DFT results

Ag3Br2F6Fe [C2] / r2SCAN+U / 2p-projected electron count per F site in the occupied bands: 5.7 / normalized first moment of the occupied F 2p projected density of states about E_F: -3.40 eV
ClInS4Sb2 [C2/m] / r2SCAN+rVV10 / hole mass along the b-axis: 0.94 m0 / effective mass of holes normal to the (100) plane: 0.99 m0 / effective hole mass along the crystallographic c axis: 4.6 m0
BaBiGeIr [P4/nmm] / r2SCAN+rVV10 / zz component of the Ba electric-field-gradient tensor in its principal axis system: -8.55 ×10²¹ V/m² / quadrupole asymmetry parameter for barium: 0.00 / modulus of the barium nuclear quadrupole coupling e²Qq/h: 48.8 MHz / highest nuclear quadrupole resonance frequency of barium: 24.4 MHz / zz component of the Ge electric-field-gradient tensor in its principal axis system: -2.75 ×10²¹ V/m² / quadrupole asymmetry parameter for germanium: 0.00
Sc5Sn [Cmmm] / r2SCAN meta-GGA (remark: metallic, and in good metals electrons carry most of the heat) / ratio of bulk to shear moduli (K/G): 1.64 / compressional wave velocity: 5.41 km/s / speed of sound (transverse waves): 3.14 km/s / mean acoustic wave velocity: 3.48 km/s / Debye temperature: 361 K / minimum lattice contribution to the thermal conductivity: 0.79 W/(m·K)
FeGa3Sc2 [P63/mmc] / r2SCAN meta-GGA / N(E_F): 0.62 per eV per atom
Al12Pt7Sc2 [P-6] / r2SCAN meta-GGA / average volume per atom: 16 A^3/atom
Y4GeSb2Te [P2/m] / r2SCAN+rVV10 / absorptive part of the interband relative permittivity at 3 eV: 9.0 / absorptive part of the interband relative permittivity at 5 eV: 9.7
K3NbO2S2 [Fmm2] / r2SCAN+rVV10 / E_above_hull: 36 meV per atom / cohesive energy (E_coh): 4.62 eV per atom / density ρ: 2.57 g/cm3
Ba8Cu2Ni [C2/m] / r2SCAN+rVV10 / zz component of the Ni electric-field-gradient tensor in its principal axis system: -1.98 ×10²¹ V/m² / quadrupole asymmetry parameter for nickel: 0.68 / modulus of the nickel nuclear quadrupole coupling e²Qq/h: 7.75 MHz / highest nuclear quadrupole resonance frequency of nickel: 4.17 MHz / zz component of the Cu electric-field-gradient tensor in its principal axis system: 3.14 ×10²¹ V/m² / quadrupole asymmetry parameter for copper: 0.51
Ba2FeLaO6 [Fm-3m] / r2SCAN+U / elastic shear modulus: 59.2 GPa / elastic modulus (E): 154 GPa / negative ratio of transverse to axial strain: 0.30 / density ρ: 6.32 g/cm3 / bulk modulus of elasticity: 131 GPa / Ranganathan–Ostoja-Starzewski anisotropy index: 0.57
Mn2NiSe3 [P21/m] / r2SCAN+rVV10 / bulk modulus B_0: 41 GPa
K2O4PdPt [Amm2] / r2SCAN meta-GGA / total magnetic moment per atom: 0.0 μB/atom
Ag3Ca4Mg [P4/mmm] / r2SCAN meta-GGA / ΔH_f: -0.2 eV per atom
Ag3Cl8MnNa3 [R-3m] / r2SCAN+U / ΔH_f: -1.4 eV per atom
AuLaPdSn [P-6m2] / r2SCAN meta-GGA / CIELAB lightness: 72 / CIE a*: -3 / b*: 9 / chroma in the CIE L*a*b* colour space: 9
AgCmSe2 [P-421m] / r2SCAN+rVV10 / mean net atomic charge of Ag from Bader analysis: 0.27 e / Bader partial charge averaged over Cm sites: 1.77 e / mean net atomic charge of Se from Bader analysis: -1.02 e
AuCuLa2 [Pmn21] / r2SCAN meta-GGA / zz component of the Cu electric-field-gradient tensor in its principal axis system: -4.28 ×10²¹ V/m² / quadrupole asymmetry parameter for copper: 0.39 / modulus of the copper nuclear quadrupole coupling e²Qq/h: 22.8 MHz / highest nuclear quadrupole resonance frequency of copper: 11.7 MHz
Al3Mo12Si [Pmmm] / r2SCAN meta-GGA / spectral reflectance R(λ) at 450 nm: 56 % / spectral reflectance R(λ) at 550 nm: 59 % / spectral reflectance R(λ) at 633 nm: 59 % / spectral reflectance R(λ) at 650 nm: 59 %
Ca2SrZn9 [R-3m] / r2SCAN meta-GGA / average volume per atom: 19 A^3/atom
Al3Ca8 [P-1] / r2SCAN meta-GGA / 3p-projected electron count per Al site in the occupied bands: 3.8 / normalized first moment of the occupied Al 3p projected density of states about E_F: -1.15 eV
SnS2O6F2 [P21/c] / r2SCAN+rVV10 / effective mass of electrons in the layer plane: 1.3 m0 / m*_DOS (electrons): 1.9 m0 / conduction-band effective DOS at room temperature: 6.5e+19 cm⁻³ / energy separation to the next conduction band: 0.00 eV / hole mass: 1.8 m0 / in-plane m_h*: 1.7 m0
Bi7In12Sn2 [P-6] / r2SCAN+rVV10 / ρλ along the worst axis: 29.9 ×10⁻¹⁶ Ω m²
BaTe3 [Pmm2] / r2SCAN+rVV10 / CIELAB lightness: 57 / CIE a*: 7 / b*: -6 / chroma in the CIE L*a*b* colour space: 9
CrRbTe2 [P-3m1] / r2SCAN+rVV10 / ΔE to next VB (same spin): 0.00 eV
Ca3Sn [P63/mmc] / r2SCAN meta-GGA (remark: metallic, and in good metals electrons carry most of the heat) / ratio of bulk to shear moduli (K/G): 1.42 / compressional wave velocity: 4.44 km/s / speed of sound (transverse waves): 2.68 km/s / mean acoustic wave velocity: 2.96 km/s / Debye temperature: 280 K / minimum lattice contribution to the thermal conductivity: 0.55 W/(m·K)
O4PdSm2 [Cmce] / r2SCAN meta-GGA / m*_DOS (electrons): 4.1 m0 / conduction-band effective DOS at room temperature: 2.1e+20 cm⁻³ / energy separation to the next conduction band: 3.09 eV / hole mass: 2.1 m0 / m_dh*: 13 m0 / N_v at room temperature: 1.2e+21 cm⁻³
Ag4BiPd3 [I4/mmm] / r2SCAN meta-GGA / elastic tensor component C11: 136 GPa / elastic tensor component C12: 108 GPa / elastic tensor component C13: 97.9 GPa / elastic tensor component C33: 131 GPa / elastic tensor component C44: 32.2 GPa / elastic tensor component C66: 39.3 GPa
H5PdRb3 [P4/mbm] / r2SCAN meta-GGA / elastic tensor component C11: 24.9 GPa / elastic tensor component C12: 10.4 GPa / elastic tensor component C13: 10.6 GPa / elastic tensor component C33: 34.1 GPa / elastic tensor component C44: 6.2 GPa / elastic tensor component C66: 12.7 GPa
C9H4Cl6O4 [P21] / r2SCAN+rVV10 / 2p-projected electron count per C site in the occupied bands: 2.3 / occupied C 2p band center relative to the valence band maximum: -5.77 eV / 1s-projected electron count per H site in the occupied bands: 0.5 / occupied H 1s band center relative to the valence band maximum: -6.77 eV / 2p-projected electron count per O site in the occupied bands: 4.6 / occupied O 2p band center relative to the valence band maximum: -4.57 eV
GeI6K2O18 [R-3] / r2SCAN meta-GGA / zz component of the K electric-field-gradient tensor in its principal axis system: 1.60 ×10²¹ V/m² / quadrupole asymmetry parameter for potassium: 0.00 / modulus of the potassium nuclear quadrupole coupling e²Qq/h: 2.33 MHz / highest nuclear quadrupole resonance frequency of potassium: 1.16 MHz / zz component of the Ge electric-field-gradient tensor in its principal axis system: -0.198 ×10²¹ V/m² / quadrupole asymmetry parameter for germanium: 0.00
MnTa5W4 [P4/mmm] / r2SCAN meta-GGA / mean net atomic charge of Ta from Bader analysis: 0.70 e / mean net atomic charge of W from Bader analysis: -0.71 e / mean net atomic charge of Mn from Bader analysis: -0.63 e
Ba2InSn8 [P-1] / r2SCAN meta-GGA / N(E_F): 0.34 per eV per atom